Q: What does HSE give for a vacant O site with 2 additional F near the a-SiO2/a-InGaZnO4 interface (model #2) (1.3 angstroms inside the InGaZnO4 (amorphous) from interface 2) (remark: one site in one model; not checked against measurements)?
A: The binding energy (positive if bound) relative to 2 free F atoms (charge 0 before and after) is 9.50 eV.